Within GAM, KBa2AsO5 (Immm) (remark: doubtful: it includes the strain energy of another functional's geometry) is found to have an enthalpy of formation of -1.70 eV per atom.

HfV3Al2C2 (P3m1) was studied in PET-OMat-S (machine-learned potential), where its enthalpy of formation equals -0.53 eV per atom.

Within TM, Bi2CrAlO6 (R3) (remark: doubtful: it includes the strain energy of another functional's geometry) is found to have an enthalpy of formation of -2.00 eV per atom.

Within HSE06+D3(BJ), BiYO3 (R-3) is found to have an enthalpy of formation of -2.45 eV per atom.

Rh6CuNiAl4 (I4/mmm) was studied in MACE-MPA-0 (machine-learned potential), where its enthalpy of formation equals -0.71 eV per atom.

Ca2OTe (I-42d) was studied in r2SCAN, where its enthalpy of formation equals -2.38 eV per atom.

ReIr3 (P63/mmc) was studied in PBEsol, where its enthalpy of formation equals -0.15 eV per atom.

AlB4N5 (R3m) was studied in PET-OMAD-S (machine-learned potential), where its enthalpy of formation equals -1.16 eV per atom.